Relaxed structures from a DFT study of a neutral In atom on Ga's site in clean GaAs(001)-c(4×4)β, strained by +3.0% in its plane

They can include metastable forms and reference structures, such as a clean host or a free molecule. Learned potentials proposed many of the starting structures, and made any amorphous part.

A slab (As62Ga47H12In), relaxed in r2SCAN+rVV10 with the first 28 atoms held:
122
Lattice="11.6343 0 0 0 11.6343 0 0 0 32.5" pbc="T T F"
H 3.525 0.616 6
H 9.342 0.616 6
H 5.201 2.292 6
H 11.018 2.292 6
H 0.616 3.525 6
H 6.433 3.525 6
H 3.525 6.433 6
H 9.342 6.433 6
H 5.201 8.109 6
H 11.018 8.109 6
H 0.616 9.342 6
H 6.433 9.342 6
As 4.363 1.454 6.968
As 10.18 1.454 6.968
As 1.454 4.363 6.968
As 7.271 4.363 6.968
As 4.363 7.271 6.968
As 10.18 7.271 6.968
As 1.454 10.18 6.968
As 7.271 10.18 6.968
Ga 0 0 8.35
Ga 5.817 0 8.35
Ga 2.909 2.909 8.35
Ga 8.726 2.909 8.35
Ga 0 5.817 8.35
Ga 5.817 5.817 8.35
Ga 2.909 8.726 8.35
Ga 8.726 8.726 8.35
As 1.467 1.414 9.719
As 7.279 1.415 9.729
As 4.323 4.37 9.732
As 10.136 4.373 9.717
As 1.461 7.233 9.727
As 7.281 7.228 9.717
As 4.323 10.193 9.717
As 10.142 10.187 9.73
Ga 11.596 2.873 11.049
Ga 5.781 8.689 11.046
Ga 5.781 2.87 11.083
Ga 2.831 5.745 11.137
Ga 8.649 5.741 11.128
Ga 11.599 8.688 11.082
Ga 2.837 11.56 11.13
Ga 8.652 11.56 11.136
As 10.154 1.414 12.44
As 4.32 7.249 12.437
As 4.316 1.401 12.465
As 1.364 4.299 12.485
As 7.211 4.303 12.507
As 10.127 7.218 12.457
As 1.4 10.119 12.504
As 7.204 10.092 12.482
Ga 2.829 2.844 13.828
Ga 8.713 2.857 13.839
Ga 5.758 5.805 13.83
Ga 5.756 11.549 13.84
Ga 11.558 5.766 13.863
Ga 2.876 8.673 13.863
Ga 8.675 8.656 13.854
Ga 11.583 11.596 13.851
As 7.305 1.316 15.139
As 4.223 4.394 15.132
As 1.404 1.397 15.247
As 1.391 7.228 15.214
As 10.138 10.117 15.206
As 10.12 4.317 15.273
As 7.221 7.215 15.253
As 4.31 10.126 15.273
In 5.752 2.846 16.571
Ga 11.589 2.851 16.639
Ga 2.817 5.772 16.587
Ga 5.778 8.662 16.649
Ga 11.591 8.686 16.583
Ga 8.709 11.56 16.587
Ga 8.681 5.796 16.664
Ga 2.819 11.558 16.653
As 10.134 1.368 17.998
As 1.43 4.303 18.004
As 4.274 7.184 17.985
As 10.174 7.263 17.995
As 1.354 10.115 18.013
As 7.247 10.163 17.991
As 4.224 1.359 18.074
As 7.262 4.345 18.07
Ga 8.696 2.827 19.376
Ga 5.679 5.7 19.385
Ga 11.609 5.768 19.354
Ga 2.83 8.658 19.353
Ga 8.757 8.764 19.363
Ga 5.762 11.584 19.373
Ga 11.582 11.59 19.443
Ga 2.818 2.842 19.466
As 7.219 7.236 20.518
As 10.202 4.253 20.68
As 4.25 10.162 20.674
As 1.38 1.397 20.838
As 7.217 1.399 20.783
As 1.402 7.213 20.789
As 4.261 4.264 20.919
As 10.167 10.174 20.922
Ga 8.67 5.768 21.789
Ga 5.768 8.669 21.814
Ga 11.57 2.866 22.228
Ga 2.863 11.563 22.199
Ga 8.772 0.167 22.267
Ga 5.658 2.636 22.258
Ga 2.635 5.655 22.269
Ga 0.163 8.776 22.26
As 7.274 4.461 23.299
As 9.975 7.16 23.304
As 4.459 7.27 23.314
As 7.156 9.983 23.318
As 4.264 1.231 23.763
As 10.155 1.572 23.783
As 1.236 4.271 23.79
As 1.567 10.164 23.77
As 6.316 6.309 24.723
As 8.123 8.121 24.723
As 9.048 3.552 24.807
As 10.887 5.382 24.808
As 3.54 9.056 24.808
As 5.369 10.895 24.811

A slab (As62Ga47H12In), relaxed in r2SCAN+rVV10 with the first 28 atoms held:
122
Lattice="11.6343 0 0 0 11.6343 0 0 0 32.5" pbc="T T F"
H 3.525 0.616 6
H 9.342 0.616 6
H 5.201 2.292 6
H 11.018 2.292 6
H 0.616 3.525 6
H 6.433 3.525 6
H 3.525 6.433 6
H 9.342 6.433 6
H 5.201 8.109 6
H 11.018 8.109 6
H 0.616 9.342 6
H 6.433 9.342 6
As 4.363 1.454 6.968
As 10.18 1.454 6.968
As 1.454 4.363 6.968
As 7.271 4.363 6.968
As 4.363 7.271 6.968
As 10.18 7.271 6.968
As 1.454 10.18 6.968
As 7.271 10.18 6.968
Ga 0 0 8.35
Ga 5.817 0 8.35
Ga 2.909 2.909 8.35
Ga 8.726 2.909 8.35
Ga 0 5.817 8.35
Ga 5.817 5.817 8.35
Ga 2.909 8.726 8.35
Ga 8.726 8.726 8.35
As 1.462 1.415 9.726
As 7.274 1.417 9.723
As 4.325 4.365 9.726
As 10.14 4.372 9.722
As 1.461 7.237 9.723
As 7.28 7.231 9.722
As 4.324 10.187 9.723
As 10.146 10.186 9.725
Ga 5.779 2.867 11.082
Ga 11.595 2.874 11.069
Ga 2.832 5.744 11.118
Ga 8.651 5.743 11.128
Ga 5.782 8.688 11.066
Ga 11.601 8.69 11.082
Ga 2.835 11.558 11.13
Ga 8.651 11.561 11.118
As 10.118 1.418 12.442
As 4.324 7.213 12.439
As 4.314 1.398 12.465
As 1.381 4.314 12.486
As 7.211 4.302 12.501
As 10.13 7.221 12.457
As 1.399 10.118 12.509
As 7.219 10.109 12.484
Ga 2.853 2.866 13.829
Ga 2.879 8.643 13.842
Ga 5.776 11.572 13.842
Ga 11.554 11.598 13.829
Ga 8.681 2.858 13.862
Ga 5.759 5.773 13.853
Ga 11.562 5.77 13.862
Ga 8.679 8.66 13.853
As 7.221 1.398 15.22
As 1.326 1.474 15.172
As 4.305 4.311 15.212
As 1.403 7.214 15.22
As 7.234 7.2 15.245
As 4.387 10.047 15.2
As 10.124 10.13 15.212
As 10.107 4.328 15.265
Ga 5.779 2.875 16.585
Ga 11.564 2.875 16.634
Ga 2.842 5.746 16.589
Ga 5.803 8.636 16.645
Ga 11.564 8.66 16.585
Ga 8.682 11.586 16.589
Ga 8.657 5.771 16.658
In 2.844 11.582 16.658
As 10.131 1.369 17.996
As 1.43 4.302 18.002
As 7.198 4.285 17.999
As 4.273 7.183 17.984
As 10.148 7.235 17.993
As 7.25 10.16 17.991
As 4.386 1.517 18.077
As 1.281 10.046 18.084
Ga 8.671 2.823 19.352
Ga 5.672 5.679 19.364
Ga 11.608 5.765 19.352
Ga 2.823 8.634 19.373
Ga 8.756 8.759 19.363
Ga 5.797 11.613 19.373
Ga 2.849 2.874 19.464
Ga 11.557 11.586 19.464
As 7.213 7.22 20.499
As 4.251 10.182 20.644
As 10.183 4.25 20.658
As 1.399 1.4 20.81
As 7.238 1.399 20.807
As 1.399 7.195 20.807
As 4.264 4.282 20.941
As 10.151 10.169 20.941
Ga 8.666 5.766 21.785
Ga 5.762 8.672 21.787
Ga 11.57 2.864 22.2
Ga 2.866 11.566 22.186
Ga 8.777 0.162 22.292
Ga 5.661 2.639 22.261
Ga 2.636 5.655 22.292
Ga 0.161 8.773 22.261
As 7.277 4.46 23.3
As 9.973 7.156 23.299
As 4.456 7.284 23.306
As 7.149 9.978 23.307
As 4.262 1.23 23.757
As 10.177 1.572 23.782
As 1.227 4.256 23.784
As 1.568 10.17 23.759
As 6.311 6.314 24.716
As 8.12 8.123 24.715
As 9.055 3.545 24.805
As 10.888 5.377 24.804
As 3.538 9.064 24.804
As 5.369 10.896 24.805

A slab (As62Ga47H12In), relaxed in r2SCAN+rVV10 with the first 28 atoms held:
122
Lattice="11.6343 0 0 0 11.6343 0 0 0 32.5" pbc="T T F"
H 3.525 0.616 6
H 9.342 0.616 6
H 5.201 2.292 6
H 11.018 2.292 6
H 0.616 3.525 6
H 6.433 3.525 6
H 3.525 6.433 6
H 9.342 6.433 6
H 5.201 8.109 6
H 11.018 8.109 6
H 0.616 9.342 6
H 6.433 9.342 6
As 4.363 1.454 6.968
As 10.18 1.454 6.968
As 1.454 4.363 6.968
As 7.271 4.363 6.968
As 4.363 7.271 6.968
As 10.18 7.271 6.968
As 1.454 10.18 6.968
As 7.271 10.18 6.968
Ga 0 0 8.35
Ga 5.817 0 8.35
Ga 2.909 2.909 8.35
Ga 8.726 2.909 8.35
Ga 0 5.817 8.35
Ga 5.817 5.817 8.35
Ga 2.909 8.726 8.35
Ga 8.726 8.726 8.35
As 1.462 1.416 9.727
As 7.284 1.401 9.72
As 4.324 4.37 9.736
As 10.154 4.368 9.714
As 1.448 7.236 9.72
As 7.278 7.232 9.727
As 4.319 10.203 9.713
As 10.141 10.186 9.733
Ga 5.784 2.846 11.066
Ga 11.599 2.872 11.077
Ga 2.809 5.745 11.123
Ga 8.673 5.74 11.112
Ga 5.778 8.714 11.051
Ga 11.595 8.689 11.088
Ga 2.833 11.562 11.135
Ga 8.652 11.557 11.145
As 7.289 4.225 12.441
As 4.242 7.311 12.389
As 4.314 1.399 12.47
As 10.149 1.402 12.467
As 1.382 4.296 12.514
As 10.128 7.22 12.468
As 1.384 10.131 12.511
As 7.203 10.11 12.511
Ga 2.83 2.814 13.866
Ga 8.71 2.833 13.873
In 5.76 5.784 13.87
Ga 11.561 5.766 13.874
Ga 2.85 8.694 13.871
Ga 8.702 8.686 13.87
Ga 5.752 11.576 13.873
Ga 11.579 11.595 13.867
As 7.221 1.396 15.229
As 1.404 7.214 15.228
As 10.137 10.143 15.231
As 1.391 1.384 15.264
As 4.226 4.23 15.296
As 10.121 4.315 15.281
As 7.303 7.297 15.342
As 4.311 10.125 15.281
Ga 5.748 2.82 16.616
Ga 2.816 5.741 16.624
Ga 11.596 8.684 16.595
Ga 8.68 11.589 16.604
Ga 11.586 2.852 16.654
Ga 8.686 5.775 16.694
Ga 5.783 8.69 16.687
Ga 2.848 11.579 16.66
As 4.304 1.415 18.029
As 10.13 1.371 18.009
As 1.413 4.301 18.036
As 7.183 4.271 17.997
As 4.274 7.184 17.991
As 10.184 7.252 18.018
As 1.37 10.127 18.015
As 7.251 10.181 18.026
Ga 8.664 2.827 19.358
Ga 5.673 5.674 19.365
Ga 11.608 5.77 19.385
Ga 2.831 8.66 19.358
Ga 8.763 8.76 19.373
Ga 5.768 11.609 19.385
Ga 11.587 11.588 19.445
Ga 2.846 2.842 19.451
As 7.217 7.215 20.499
As 10.174 4.251 20.67
As 4.251 10.173 20.67
As 1.398 1.396 20.822
As 7.219 1.407 20.803
As 1.409 7.217 20.803
As 4.264 4.263 20.924
As 10.173 10.172 20.927
Ga 8.66 5.766 21.795
Ga 5.768 8.661 21.794
Ga 11.566 2.864 22.202
Ga 2.863 11.563 22.203
Ga 8.778 0.165 22.27
Ga 5.658 2.64 22.272
Ga 2.641 5.656 22.273
Ga 0.167 8.778 22.27
As 7.273 4.462 23.313
As 9.975 7.158 23.302
As 4.463 7.272 23.311
As 7.159 9.974 23.303
As 4.265 1.228 23.77
As 10.168 1.569 23.776
As 1.229 4.264 23.771
As 1.57 10.167 23.778
As 6.316 6.316 24.73
As 8.126 8.124 24.721
As 9.059 3.545 24.806
As 10.891 5.378 24.802
As 3.547 9.056 24.806
As 5.379 10.89 24.802

A slab (As62Ga47H12In), relaxed in r2SCAN+rVV10 with the first 28 atoms held:
122
Lattice="11.6343 0 0 0 11.6343 0 0 0 32.5" pbc="T T F"
H 3.525 0.616 6
H 9.342 0.616 6
H 5.201 2.292 6
H 11.018 2.292 6
H 0.616 3.525 6
H 6.433 3.525 6
H 3.525 6.433 6
H 9.342 6.433 6
H 5.201 8.109 6
H 11.018 8.109 6
H 0.616 9.342 6
H 6.433 9.342 6
As 4.363 1.454 6.968
As 10.18 1.454 6.968
As 1.454 4.363 6.968
As 7.271 4.363 6.968
As 4.363 7.271 6.968
As 10.18 7.271 6.968
As 1.454 10.18 6.968
As 7.271 10.18 6.968
Ga 0 0 8.35
Ga 5.817 0 8.35
Ga 2.909 2.909 8.35
Ga 8.726 2.909 8.35
Ga 0 5.817 8.35
Ga 5.817 5.817 8.35
Ga 2.909 8.726 8.35
Ga 8.726 8.726 8.35
As 1.478 1.411 9.715
As 7.279 1.416 9.733
As 4.31 4.375 9.723
As 10.141 4.37 9.727
As 1.461 7.232 9.73
As 7.276 7.246 9.714
As 4.325 10.188 9.724
As 10.145 10.173 9.723
Ga 5.758 2.872 11.066
Ga 11.621 2.871 11.053
Ga 2.828 5.745 11.145
Ga 8.649 5.764 11.112
Ga 5.779 8.692 11.074
Ga 11.6 8.684 11.088
Ga 8.652 11.539 11.122
Ga 2.839 11.557 11.135
As 10.215 1.338 12.392
As 7.135 4.379 12.441
As 4.315 1.399 12.47
As 1.381 4.298 12.514
As 4.308 7.244 12.463
As 10.129 7.22 12.468
As 1.412 10.103 12.511
As 7.201 10.111 12.511
Ga 2.856 2.841 13.861
In 8.693 2.86 13.88
Ga 5.734 5.802 13.863
Ga 11.587 5.793 13.879
Ga 2.875 8.669 13.878
Ga 8.675 8.66 13.865
Ga 5.725 11.55 13.878
Ga 11.605 11.571 13.859
As 4.303 4.311 15.221
As 1.416 7.228 15.238
As 10.124 10.131 15.22
As 7.14 1.319 15.305
As 1.404 1.399 15.255
As 7.221 7.216 15.261
As 4.298 10.113 15.289
As 10.202 4.399 15.364
Ga 5.725 2.845 16.616
Ga 2.846 5.745 16.603
Ga 11.589 8.692 16.595
Ga 8.677 11.56 16.623
Ga 11.618 2.855 16.676
Ga 8.66 5.801 16.694
Ga 5.78 8.659 16.664
Ga 2.842 11.586 16.659
As 4.287 1.432 18.028
As 10.131 1.37 18.003
As 1.451 4.304 18.036
As 7.184 4.271 17.997
As 4.276 7.183 17.997
As 10.165 7.271 18.017
As 1.365 10.133 18.014
As 7.248 10.144 18.025
Ga 8.666 2.826 19.353
Ga 5.676 5.673 19.369
Ga 11.609 5.772 19.36
Ga 2.827 8.664 19.354
Ga 8.762 8.76 19.395
Ga 5.766 11.608 19.36
Ga 11.585 11.592 19.447
Ga 2.849 2.845 19.472
As 7.217 7.209 20.509
As 10.181 4.252 20.657
As 4.25 10.18 20.661
As 1.394 1.398 20.83
As 7.218 1.401 20.79
As 1.402 7.219 20.793
As 4.271 4.265 20.935
As 10.173 10.179 20.935
Ga 8.667 5.76 21.795
Ga 5.765 8.665 21.79
Ga 11.562 2.868 22.202
Ga 2.865 11.564 22.202
Ga 8.775 0.17 22.27
Ga 5.663 2.635 22.27
Ga 2.638 5.66 22.268
Ga 0.167 8.778 22.268
As 7.279 4.456 23.312
As 9.976 7.158 23.301
As 4.46 7.276 23.306
As 7.158 9.975 23.3
As 4.269 1.227 23.768
As 10.164 1.575 23.775
As 1.228 4.268 23.769
As 1.572 10.165 23.775
As 6.314 6.314 24.721
As 8.124 8.124 24.716
As 9.06 3.549 24.814
As 10.893 5.383 24.806
As 3.547 9.056 24.808
As 5.38 10.889 24.803

A slab (As62Ga47H12In), relaxed in r2SCAN+rVV10 with the first 28 atoms held:
122
Lattice="11.6343 0 0 0 11.6343 0 0 0 32.5" pbc="T T F"
H 3.525 0.616 6
H 9.342 0.616 6
H 5.201 2.292 6
H 11.018 2.292 6
H 0.616 3.525 6
H 6.433 3.525 6
H 3.525 6.433 6
H 9.342 6.433 6
H 5.201 8.109 6
H 11.018 8.109 6
H 0.616 9.342 6
H 6.433 9.342 6
As 4.363 1.454 6.968
As 10.18 1.454 6.968
As 1.454 4.363 6.968
As 7.271 4.363 6.968
As 4.363 7.271 6.968
As 10.18 7.271 6.968
As 1.454 10.18 6.968
As 7.271 10.18 6.968
Ga 0 0 8.35
Ga 5.817 0 8.35
Ga 2.909 2.909 8.35
Ga 8.726 2.909 8.35
Ga 0 5.817 8.35
Ga 5.817 5.817 8.35
Ga 2.909 8.726 8.35
Ga 8.726 8.726 8.35
As 1.462 1.416 9.73
As 7.295 1.41 9.719
As 4.323 4.368 9.736
As 10.127 4.376 9.714
As 1.459 7.246 9.72
As 7.278 7.232 9.725
As 4.328 10.174 9.714
As 10.142 10.188 9.733
Ga 5.806 2.868 11.064
Ga 11.573 2.876 11.056
Ga 8.647 5.745 11.132
Ga 2.83 5.765 11.125
Ga 5.781 8.685 11.075
Ga 11.598 8.692 11.087
Ga 2.837 11.536 11.113
Ga 8.655 11.56 11.145
As 4.397 1.321 12.393
As 1.304 4.374 12.445
As 10.135 1.415 12.47
As 7.212 4.305 12.511
As 4.322 7.23 12.467
As 10.115 7.234 12.464
As 1.397 10.118 12.514
As 7.216 10.096 12.508
In 2.859 2.836 13.868
Ga 8.684 2.859 13.873
Ga 5.787 5.803 13.869
Ga 11.534 5.793 13.872
Ga 2.874 8.669 13.873
Ga 8.675 8.659 13.869
Ga 5.777 11.551 13.871
Ga 11.552 11.569 13.867
As 7.221 1.398 15.228
As 1.403 7.216 15.228
As 10.111 10.118 15.23
As 1.321 1.316 15.335
As 10.117 4.316 15.281
As 4.386 4.393 15.299
As 7.233 7.228 15.269
As 4.309 10.125 15.28
Ga 5.779 2.852 16.617
Ga 2.845 5.774 16.624
Ga 11.593 8.683 16.596
Ga 8.677 11.588 16.603
Ga 11.559 2.846 16.675
Ga 8.659 5.769 16.671
Ga 5.774 8.666 16.663
Ga 2.84 11.555 16.683
As 4.302 1.433 18.002
As 10.111 1.367 18.029
As 1.431 4.301 18.008
As 7.201 4.272 18.025
As 4.273 7.203 18.018
As 10.164 7.248 17.997
As 1.364 10.11 18.036
As 7.245 10.163 18.003
Ga 2.846 2.845 19.443
Ga 8.665 2.825 19.385
Ga 5.674 5.677 19.372
Ga 11.608 5.767 19.357
Ga 2.827 8.663 19.385
Ga 8.759 8.758 19.365
Ga 5.764 11.611 19.357
Ga 11.584 11.587 19.451
As 7.219 7.219 20.503
As 10.188 4.254 20.67
As 4.252 10.19 20.67
As 1.4 1.4 20.819
As 7.208 1.398 20.802
As 1.398 7.208 20.802
As 4.26 4.262 20.924
As 10.167 10.169 20.926
Ga 8.668 5.768 21.792
Ga 5.769 8.671 21.791
Ga 11.573 2.866 22.205
Ga 2.864 11.572 22.206
Ga 8.773 0.161 22.269
Ga 5.651 2.635 22.272
Ga 2.634 5.651 22.273
Ga 0.161 8.774 22.268
As 7.274 4.459 23.301
As 9.974 7.158 23.307
As 4.459 7.275 23.299
As 7.157 9.975 23.308
As 4.261 1.232 23.78
As 10.166 1.569 23.769
As 1.232 4.262 23.781
As 1.568 10.166 23.771
As 6.31 6.311 24.717
As 8.119 8.119 24.722
As 9.054 3.542 24.801
As 10.888 5.374 24.806
As 3.542 9.054 24.801
As 5.373 10.889 24.806
